HfZn8 in I4/mmm, (110) surface, 11.7 Å film | r²SCAN | work function Φ: 4.34 eV
As2BCs3 in C2/c | r²SCAN | mean nearest-neighbour (NN) distance of boron for a coordination number of 2: 1.872 Å
Mn3O6W in R-3, neutral Mn-on-W antisite (Mn_W) (site 1 of 2), calculated in a cell of 40 atoms | Hartree-Fock (remark: not the ground state) | net spin magnetic moment per cell: 61 μB | maximum spin magnetic moment on a single atom: 4.526 μB
Sr2PtIn6 in P-3m1, (10-10) surface, 11.4 Å film | r²SCAN | surface energy γ: 0.53 J/m²
AsIn3SSe2 in Pmn21, (100) surface plane, film thickness 6.2 Å | GGA-PBEsol | electron affinity: 4.44 eV
CrI3Rb in P-1 | LDA+U | maximum spin magnetic moment on a single atom: 3.868 μB
F6MnSn in P-1 | HSE | calculated largest E_g near the Fermi energy: 4.113 eV | calculated ε(lowest unoccupied) − ε(highest occupied): 4.113 eV | maximum spin magnetic moment on a single atom: 4.481 μB
As4PSe3Y8 in R-3m, neutral Se-on-As antisite (Se_As) (site 2 of 2), 32-atom supercell, elemental reference states | PET-OMAD-S (machine-learned potential) | formation enthalpy: -0.49 eV
BiMg4O12P2Sb in Amm2 | MACE-MPA-0 (machine-learned potential) | bulk modulus K: 82 GPa
AsC2InTa4 in P-6m2, neutral As-site vacancy (V_As), 32-atom supercell, elemental reference states | r2SCAN-L (remark: doubtful: it includes the strain energy of another functional's geometry) | formation enthalpy: 1.90 eV
PPdSr in P-6m2 | GGA-PBEsol | atomic volume: 21.4 A^3/atom
Ge2O10Sb3 in C2/m | r²SCAN | calculated bandgap energy: 0.00 eV
Al3Co2 in R-3m, (10-11) surface plane, film thickness 9.4 Å | r²SCAN | average distance from each atom to its closest neighbor: 2.398 Å | slab thickness between the outermost nuclei: 8.026 Å | smallest interatomic separation: 2.324 Å
SrSnS2 in P21/m, (100) surface, 8.4 Å film | r²SCAN | electron affinity: 3.02 eV
RhPd2Cu5 in Fmmm | r²SCAN | DOS within ~0.4 eV of E_F: 0.865 states/eV per atom
δ-AuSn in P63/mmc | r2SCAN-L | DOS within ~0.4 eV of E_F: 0.330 states/eV per atom
A15 PtV3, substitutional Ga on the Pt site (Ga_Pt), site fraction 1/8 | r2SCAN+rVV10 | DOS within ~0.4 eV of E_F: 1.043 states/eV per atom
OPtTi3 in I4/mcm, neutral O-site vacancy (V_O), 40-atom supercell, elemental reference states | r²SCAN | formation enthalpy: 5.91 eV
AgGaTe3Zn in Cm, (010) surface plane, film thickness 10.8 Å | r²SCAN | valence band maximum below the vacuum level: 5.33 eV
Cs2BaCd2O4 in C2/m, (010) surface, 4.0 Å film | HSE | calculated bandgap energy: 2.68 eV
O2Zr3 in R-3c, (10-11) surface plane, film thickness 13.8 Å | HSE | calculated bandgap energy: 0.00 eV
super-Cmcm InSb, substitutional Si on the In site (Si_In) (site 1 of 2), site fraction 1/12 | r²SCAN | DOS within ~0.4 eV of E_F: 0.399 states/eV per atom
Mg4Al7Ge in C2, far pair | PET-OMat-S (machine-learned potential) | defect–defect interaction energy (negative if attractive): -0.091 eV
AgY4Zn in P4/mmm, (110) surface plane, film thickness 7.5 Å | r2SCAN+D3(BJ)-ATM | DOS within ~0.2 eV of E_F: 1.221 states/eV per atom